First-principles data

At the DFT-PBEsol level, the point defect Va(Cr)^{×} in MnCr2O4 (F-43m) (28-atom cell) shows an average nearest-neighbor outward relaxation at the defect site of 0.214 Å and a maximum host-atom displacement of 0.293 Å.
At the r2SCAN+D3(BJ) level, Nb4S3Se4Te (Cm) shows an E_form of -1.03 eV/atom.
At the DFT-PBE level, the point defect Si(Al) in ordered Al0.5Ga0.5As (P4/mmm) (1 in 8) shows a unit cell dimension a of 3.782 Å, a unit cell dimension c of 5.358 Å, an average distance from the dopant site to its 6 nearest neighbors of 2.637 Å and a change in cell volume per atom of -0.150 %.
According to DFT (r2SCAN), CuFeOSe (P3m1) (remark: not the ground state; doubtful: it includes the strain energy of another functional's geometry) has an E_form of -0.58 eV/atom.
According to DFT-PBE, a (0001)-oriented film of Ga2O3 (about 9 Å thick) has an electron affinity of 3.93 eV.
At the DFT-PBEsol level, Ag2In5 (C2/m) shows a density of electronic states g(E) within roughly 0.4 eV on either side of the Fermi level of 0.417 states/eV per atom.
At the DFT-PBEsol level, Ta substituting for Mo in TiMo (Pm-3m) (1 in 16) shows a density of electronic states g(E) within roughly 0.4 eV on either side of the Fermi level of 1.445 states/eV per atom.
According to DFT-PBEsol, HfTi2N3 (P2/m) has a density of electronic states g(E) within roughly 0.4 eV on either side of the Fermi level of 0.408 states/eV per atom.
According to DFT-PBE, CsCoCl3 (P63/mmc) has a calculated VBM–CBM gap of 0.00 eV.
At the r2SCAN+rVV10 level, PdNb2S6 (C2/m) shows a V/N of 19.6 Å^3/atom.
According to MACE-MPA-0 (machine-learned potential), a 2D form of Sn2GeTe4Se2 has an E_form of -0.13 eV/atom.
At the HSEsol level, CdO (P42/mnm) shows a calculated VBM–CBM gap of 1.02 eV. Experiment gives CdO (Fm-3m) an optical gap of 2.5 eV.